Simulation summary

- Bi₂O₂Te₀.₂₅Se₀.₇₅ in I4/mmm, #139, substitutionally disordered alloy: r²SCAN ΔE_mix 5.1 meV atom⁻¹, interaction parameter Ω 0.137 eV per shared site, crystal density 9.42 g cm⁻³, deviation from Vegard's law, (V − V_Vegard)/V_Vegard 0.2 %